Simulation summary

[HSE06] EuMnTeO₆ (P312): computed minimum direct band gap = 0.96 eV